Computed values

We ran DFT-r2SCAN on Hf4Zr2Ga3N3 (C2/c) and found that its electrons per atom (filled shells, Ga 4p) is 2.2, its band centre from the Fermi level (filled shells, Ga 4p) is -2.75 eV, its electrons per atom (filled shells, N 2p) is 4.0 and its band centre from the Fermi level (filled shells, N 2p) is -5.73 eV.
When Rb3KAu2Sb2 (rubidium potassium gold antimonide) (No. 6) is calculated with r2SCAN+rVV10, the electrons per atom (filled shells, Sb 5s) is 1.7, the band centre from the valence band top (filled shells, Sb 5s) is -8.44 eV, the electrons per atom (filled shells, Sb 5p) is 4.4 and the band centre from the valence band top (filled shells, Sb 5p) is -1.36 eV.
We ran r2SCAN+U on KGdCu2F8 (potassium gadolinium copper fluoride) (No. 97) and found that its electrons per atom (filled shells, Cu 3d) is 9.1, its band centre from the valence band top (filled shells, Cu 3d) is -2.25 eV, its electrons per atom (filled shells, F 2p) is 5.7 and its band centre from the valence band top (filled shells, F 2p) is -2.08 eV.
We ran DFT-r2SCAN on LaYCo8B2 (lanthanum yttrium cobalt boride) (No. 191) and found that its electrons per atom (filled shells, La 5d) is 2.6, its band centre from the Fermi level (filled shells, La 5d) is -2.84 eV, its electrons per atom (filled shells, La 4f) is 0.2, its band centre from the Fermi level (filled shells, La 4f) is -1.92 eV, its electrons per atom (filled shells, Y 4d) is 2.2 and its band centre from the Fermi level (filled shells, Y 4d) is -3.10 eV.
When K4(O2)Br3 (No. 15) is calculated with r2SCAN+rVV10, the electrons per atom (filled shells, K 3p) is 6.0, the band centre from the valence band top (filled shells, K 3p) is -13.19 eV, the electrons per atom (filled shells, O 2p) is 4.2, the band centre from the valence band top (filled shells, O 2p) is -4.24 eV, the electrons per atom (filled shells, Br 4p) is 5.7 and the band centre from the valence band top (filled shells, Br 4p) is -2.15 eV.
We ran DFT-r2SCAN on intermetallic Ba2AgAu2 (No. 71) and found that its electrons per atom (filled shells, Ba 5p) is 6.0, its band centre from the Fermi level (filled shells, Ba 5p) is -14.18 eV, its electrons per atom (filled shells, Ag 4d) is 9.9, its band centre from the Fermi level (filled shells, Ag 4d) is -4.64 eV, its electrons per atom (filled shells, Au 5d) is 9.8 and its band centre from the Fermi level (filled shells, Au 5d) is -4.50 eV.
When Fr2CaBr4 (francium calcium bromide) (No. 139) is calculated with r2SCAN+rVV10, the electrons per atom (filled shells, Br 4p) is 5.8 and the band centre from the valence band top (filled shells, Br 4p) is -0.81 eV.
When Sr2Au3In4Sn (P-4m2) is calculated with DFT-r2SCAN, the electrons per atom (filled shells, Au 5d) is 9.7, the band centre from the Fermi level (filled shells, Au 5d) is -4.79 eV, the electrons per atom (filled shells, In 5s) is 1.3, the band centre from the Fermi level (filled shells, In 5s) is -5.62 eV, the electrons per atom (filled shells, In 5p) is 2.4 and the band centre from the Fermi level (filled shells, In 5p) is -2.85 eV.